Calculated properties

FePt3Cu2 (space group Cmmm) by DFT-r2SCAN => magnetic moment 0.7 μB/atom
Cs2MnBr6 (space group Fm-3m), (110) surface, 11.2 Å film by r2SCAN+rVV10 => magnetic moment 0.3 μB/atom
MnCoPt₂Ni₂(001) (space group P2/m), t_film = 6.3 Å by DFT-r2SCAN => magnetic moment 1.4 μB/atom
SrMnSi (space group P4/nmm) by DFT-r2SCAN => magnetic moment 0.8 μB/atom
Cs₂NaTiBr₆ (space group Fm3̄m) by DFT (LDA) => magnetic moment 0.1 μB/atom
Mn₂AsSb(112̄0) (space group P6̄m2), t_film = 7.5 Å by DFT-r2SCAN => magnetic moment 1.9 μB/atom
Ti₂Cu₃Ga (space group P2/m) by vdW-DF-C09 => magnetic moment 0.2 μB/atom
Heusler DyAg₂In(110), t_film = 4.9 Å by PBEsol+SOC => magnetic moment 1.1 μB/atom